{"compound": "α-cristobalite SiO2(101) with 4.9 single silanols per nm²", "system": "reaction O-Sb(OEt)2* + H2O + H2O → O-Sb(OH)(OEt)* + EtOH + H2O (co-reactant's ligand exchange; following O-H* + Sb(OEt)3 → O-Sb(OEt)2* + EtOH; the grafted Sb is bonded to one O of the surface), 1.63 nm² cell", "method": "r2SCAN+rVV10", "Bader charge of the reacting Sb atom at the transition state [e]": 2.01}
{"compound": "otherwise unpassivated GaSb(110) surface", "system": "reaction Al(CH3)2* → AlCH3* + CH3* (decomposition of an adsorbed fragment; the group's CH3 moves to a surface Ga atom that is bonded to its site, and its Al atom bonds to a surface Ga atom that is bonded to its site) at two bonded surface atoms (Ga-CH3 and Sb-Al(CH3)2), 1.58 nm² supercell", "method": "r2SCAN+rVV10", "remark": "the surface rearranged as it relaxed", "Bader charge of the reacting Sb atom at the transition state [e]": -0.86, "Bader charge of the reacting Ga atom at the transition state [e]": 0.50, "Bader charge of the reacting Al atom at the transition state [e]": 2.04, "Bader charge of the reacting C atom at the transition state [e]": -0.47}